When C substituting for N (site 6 of 6) in In2Ga3AlN6 [P3m1] (1 in 24) is calculated with r²SCAN+D3(BJ) (remark: doubtful: it includes the strain energy of another functional's geometry), the substitution energy is 3.6 eV. When a neutral Ta_Ti center in TaNbTiN3 [P3] (36-atom supercell, referenced to the pure elements) is calculated with PET-OMAD-S (machine-learned potential), the formation energy is 0.6 eV. We ran BLYP on a neutral N_i center in hexagonal nickel nitride (supercell of 24 atoms, under nickel-rich conditions) (remark: doubtful: it includes the strain energy of another functional's geometry) and found that its formation energy is 3.5 eV. We ran PBE on a neutral Pd vacancy (site 2 of 2) in PdNiGe [Pmn21] (24-atom cell) and found that its near-Fermi-level density of states (DOS, window half-width ≈ 0.4 eV) is 0.429 states/eV per atom. We ran PBE on B substituting for N in Hf2ZrCN [R3m] (1 in 7) (remark: doubtful: the average over energy may be far from the value at the Fermi level itself, and can even change the other way) and found that its near-Fermi-level density of states (DOS, window half-width ≈ 0.4 eV) is 0.514 states/eV per atom. We ran revPBE+D3(BJ) on the CdHg2Te3(010) surface [Imm2] (t_film = 13.8 Å) and found that its EA is 4.1 eV. We ran PET-OMat-S (machine-learned potential) on W4Ta3Mo [Pm] and found that its mean atomic volume is 17 Å3/atom. We ran RPBE+D3 on the In2Al2N3P(010) surface [Cm] (t_film = 5.3 Å) (remark: doubtful: it includes the strain energy of another functional's geometry) and found that its surface energy σ is 1.3 J m⁻².